- NiCu in R-3m, No. 166: PBEsol+DMFT largest screened d-shell local moment in the paramagnetic phase 0.278 μ_B, highest instantaneous on-site magnetic moment of the d electrons 1.020 μ_B, m*/m_band 2.111